Formula & System & Theory & Remark & Nearest C neighbor distance of the Th solute [angstrom] & Nearest Ir neighbor distance of the Th solute [angstrom] & Nearest Si neighbor distance of the Th solute [angstrom] & Bader partial charge of the Th impurity atom [e] & Hirshfeld magnetic moment of the thorium solute [Bohr magnetons] & Voronoi atomic volume of segregated Th [Å³] \\
\hline
Th at the coincidence-lattice interface between Ir(111) and Si-terminated 3C-SiC(111) & energetically preferred site, 0.77 nm² of interface per solute atom, 4:3 surface cells matched at 30°, mismatch strain of 1.9% and 1.9% taken up by SiC & DFT-r2SCAN & an idealized interface, with no sites tried inside the SiC & 2.58 & 2.76 & 2.92 & 1.73 & 0.00 & 16.2 \\